Calculated properties

rev-vdW-DF2//r2SCAN+rVV10 predicts that the reaction SiH3(NiPr2) → SiH3* + NiPr2* (dissociative adsorption) on clean ZnO(101̄0) (wurtzite) (periodic surface cell, 1.34 nm²) (remark: not checked against measurements; charge probably enters the slab's conduction band, so it's sensitive to the k-mesh and method) has a reaction energy for the lowest-energy site found, from separated reactants to product of -1.12 eV. rev-vdW-DF2 gives the splitting of surface-bound NiI into adsorbed nickel and iodine atoms on Al-terminated NiAl(100) (remark: this method puts whole depositions too far uphill) an energy change of the surface reaction, each species adsorbed on its own of 0.11 eV. r2SCAN+rVV10//rev-vdW-DF2 predicts that the reaction cyclo[C(CH₃)(SiI₂)CHCHCHCH]* → cyclo[C(CH₃)(SiI)CHCHCHCH]* + I* on Si-terminated HfSi(210) (axes b < c < a) (remark: not checked against measurements) has an energy change of the surface reaction, each species adsorbed on its own of -0.32 eV. r2SCAN+rVV10//rev-vdW-DF2 predicts that the reaction of adsorbed Mo(NH₃)I₂ to form adsorbed Mo(NH₂)(HI)I at the molybdenum/nitrogen-terminated (001) face of beta-phase Mo₂N (remark: this method puts whole depositions too far uphill) has an energy change of the surface reaction, each species adsorbed on its own of 1.41 eV. RPBE//rev-vdW-DF2 gives the reaction H2O* → OH* + H* on Mo(110) precovered with 5.3 Cl per nm² (1.12 nm² cell) (remark: not checked against measurements) an energy change of the surface reaction, each species adsorbed on its own of -0.86 eV. RPBE//r2SCAN+rVV10 gives the reaction H2S → SH* + H* (dissociative adsorption) on SiO₂(0001) (α-quartz, bare, siloxane termination) (slab area 1.44 nm² per cell) (remark: not checked against measurements) a reaction energy referenced to the separated reactants, for the most favorable site found of 0.04 eV. optB88-vdW//rev-vdW-DF2 gives the reaction Al(CH₃)I* → AlI* + CH₃* on Al/Cu-terminated η2-CuAl(001) (axes b < c < a) (remark: this method puts whole depositions too far uphill) an energy change of the surface reaction, each species adsorbed on its own of -0.10 eV. rev-vdW-DF2 predicts that Si₃H₈(ads) → SiH₃SiHSiH₃(ads) + H(ads) on MoSi₂(112) (tetragonal, Si termination, Br precoverage 6.5 nm⁻²) (cell cross-section 1.24 nm^2) (remark: not checked against measurements; the surface itself rearranges; the layer rearranges into a higher form than its reference, and a lower one may exist; the layer has a lower arrangement that the search missed) has an energy change of the surface reaction, each species adsorbed on its own of -0.02 eV. r2SCAN+rVV10//rev-vdW-DF2 gives the reaction Si2H6* → 2 SiH3* on Co/Si-terminated CoSi(100) precovered with 1.3 iPr-amd per nm² (1.56 nm² cell, iPr-amd: N,N'-diisopropylacetamidinate) (remark: not checked against measurements; it may split as it lands; the slab's lower magnetic state isn't used) an energy change of the surface reaction, each species adsorbed on its own of -0.75 eV. rev-vdW-DF2 predicts that the breakdown of surface-bound SiHN(CH₃)₂ to adsorbed N(CH₃)₂ and SiH fragments on (010)-oriented ScSi (Sc/Si surface termination, unit cell edges c < a < b) (remark: not checked against measurements) has an energy change of the surface reaction, each species adsorbed on its own of -0.42 eV. optB88-vdW//rev-vdW-DF2 predicts that H₂O* + O* → 2 OH* over the (111) face of Rh at an initial O coverage of 11.9 nm⁻² (cell cross-section 1.01 nm^2) (remark: not checked against measurements) has an energy change of the surface reaction, each species adsorbed on its own of 0.75 eV. rev-vdW-DF2 gives CH₃CHCHC* → CH₃CCHC* + H* on Al/Ru-terminated RuAl(110) (remark: not checked against measurements) an energy change of the surface reaction, each species adsorbed on its own of 0.05 eV. RPBE//rev-vdW-DF2 predicts that the reaction Ir(C2H4)2(Cp)* → Ir(C2H4)(Cp)* + C2H4* on Ir(100) (remark: this method puts whole depositions too far uphill; an adsorbate's ring lies on the surface, and has nearly left its metal) has an energy change of the surface reaction, each species adsorbed on its own of -2.88 eV. rev-vdW-DF2 gives CH₃NH₂(a) → CH₃(a) + NH₂(a) on the platinum (111) surface (remark: not checked against measurements) an energy change of the surface reaction, each species adsorbed on its own of 0.41 eV. r2SCAN on r2SCAN+rVV10 geometries predicts that the reaction B-N + CH3OH → B-OCH3 + H-N of one molecule with one B-N bond in amorphous SiBCN containing 8 atomic percent hydrogen (modeled as Si₂₈B₂₄N₅₄C₈H₁₀) (one typical site, d(B–N) = 1.51 Å, attacked B bound to 2 N + 1 C, leaving N to 1 B + 2 Si, ∠(attacked–leaving–neighbor) = 124°, 140°) (remark: the same calculation in r2SCAN+rVV10 missed its lab check on reaction energies; the glass is a bond-switching model; this glass's gap and easiest reactions may be those of defects; the attacked bond doesn't fully break) has an energy change on reaction, starting from the free gas and the gas-free glass (negative when favoured) of 0.51 eV. r2SCAN on r2SCAN+rVV10 geometries gives the reaction Si-O + HBr → Si-Br + H-O of one molecule with one Si-O bond in amorphous Si₄O₅N₂ network (one bond chosen as representative, 1.61 Å long, coordination 3 O + 1 N at the attacked Si and 2 Si at the leaving O, angle at that O 149°) (remark: the same calculation in r2SCAN+rVV10 missed its lab check on reaction energies; a learned potential made the glass; the attacked bond doesn't fully break) an energy change on reaction, starting from the free gas and the gas-free glass (negative when favoured) of 2.31 eV.